At the r2SCAN meta-GGA level, La4ZnC [#15] shows a net magnetic moment μ of 0.0 μB per atom.
According to r2SCAN meta-GGA, Sc3Zr2 [#12] has a net magnetic moment μ of 0.3 μB per atom.
At the r2SCAN meta-GGA level, Ti6Sn2ON [#12] shows a net magnetic moment μ of 0.0 μB per atom.
At the r2SCAN+rVV10 level, 2H-lanthanum dibromide shows a net magnetic moment μ of 0.0 μB per atom.
At the r2SCAN meta-GGA level, BaRhAsF [P4/nmm] shows a net magnetic moment μ of 0.1 μB per atom.
According to r2SCAN+rVV10, K2Cu2Cl5 [#46] has a net magnetic moment μ of 0.1 μB per atom.
At the r2SCAN meta-GGA level, Bi2AmO4At [#123] shows a net magnetic moment μ of 0.0 μB per atom.
At the r2SCAN+rVV10 level, (ClO2)RuF6 [#13] shows a net magnetic moment μ of 0.0 μB per atom.